We ran PET-OMAD-S (machine-learned potential) on the (010) surface of Ge2MoSi2W in Cmmm, no. 65 (d_slab = 4.0 Å) and found that its surface energy σ is 1.96 J/m^2.

We ran PET-MAD-S 1.6 (machine-learned potential) on the (110) surface of AuHf2 in I4/mmm, no. 139 (d_slab = 4.5 Å) and found that its surface energy σ is 1.96 J/m^2.